Q: What does r2SCAN+U give for triclinic Mg₄CoO₅ [P1̄, No. 2]?
A: The hole mass 18° off [111] is 20 mₑ and the hole mass 4° off [101̄] is 43 mₑ.

Task: estimate the r2SCAN+rVV10 result for orthorhombic FeGeOTe [Pbcm, No. 57].
Answer: m_h* along c 0.11 mₑ, b-axis hole effective mass 0.49 mₑ and hole effective mass along a 2.0 mₑ